{"formula": "CdGa4P4S", "sg": "R3m", "xc": "HSE06+D3", "theoretical Eg [eV]": 2.33}
{"formula": "CaCo2Si3", "sg": "I4/mmm", "case": "(001) surface", "xc": "r²SCAN", "remark": "on the first side of (001), with the saddle 0.18 eV below the gas", "kinetic barrier to dissociative adsorption of NH3 gas with the r2SCAN meta-GGA [eV]": 0.00}
{"formula": "Ag3InLi", "sg": "R-3m", "case": "slab: large", "xc": "RPBE", "remark": "relaxed again to a volume 8% larger than its try's", "RPBE adsorption energy of OOH [eV]": 2.65}
{"formula": "Sc12Ni5Al", "sg": "Immm", "case": "(100) surface", "xc": "r²SCAN", "Ead (intact CH4, r2SCAN) [eV]": -0.13}
{"formula": "CaYZn10", "sg": "Pmmm", "xc": "r²SCAN", "net magnetization [μB per atom]": 0.00}
{"formula": "Sr8Pt7HfTe8O48", "sg": "P312", "xc": "r2SCANh", "average volume per atom [Å^3/atom]": 14.2}
{"formula": "HfSe2S", "sg": "P21/m", "xc": "QSGW", "theoretical Eg [eV]": 1.28}
{"formula": "Gd3Ni7B2", "sg": "P63/mmc", "case": "(10-12) surface", "xc": "r²SCAN", "work function Φ [eV]": 3.49}
{"formula": "pyrochlore Ge2O7Sc2", "case": "(100) surface", "xc": "HSE06, as a correction to r2SCAN+rVV10", "remark": "a learned potential puts a cut that couldn't be used 0.37 J/m² lower", "HSE06 depth of the valence band maximum below the vacuum level [eV]": 8.65, "electron affinity χ calculated with HSE06 [eV]": 3.02}
{"formula": "Ag2MgSiTe4", "sg": "I-42m", "xc": "r²SCAN", "ρ [g cm⁻³]": 5.16, "decomposition energy (negative if stable) [meV per atom]": 18, "cohesive energy per atom [eV atom⁻¹]": 2.98}
{"formula": "AlLa2Pd2", "sg": "C2/c", "xc": "r²SCAN", "average volume per atom [Å^3/atom]": 23.2}
{"formula": "α-Al2O4Sr", "case": "interstitial Na (Na_i)", "xc": "the study of a defect (r2SCAN, against HSE06's band edges)", "defect formation enthalpy at mid-gap EF under the growth conditions most favourable to the defect [eV]": -1.10, "midgap interstitial formation energy E_form relative to the elemental phase [eV]": -1.10}
{"formula": "orthorhombic CdCu2GeS4", "case": "neutral vacancy on the S sublattice (V_S), S-rich", "xc": "r²SCAN", "ΔEf [eV]": 2.06}
{"formula": "CdHgTe2", "sg": "P-4m2", "xc": "r2SCAN+rVV10", "G-modulus [GPa]": 13, "E [GPa]": 37}
{"formula": "MgFeTi(PO4)3", "sg": "R3c", "xc": "r2SCAN+U", "average volume per atom [Å^3/atom]": 12.0}
{"formula": "Al3Cu2Sr", "sg": "Cmcm", "xc": "RPBE", "energy of adsorption of H minus that of OH using the Hammer–Hansen–Nørskov revised PBE (RPBE) functional [eV]": 1.24}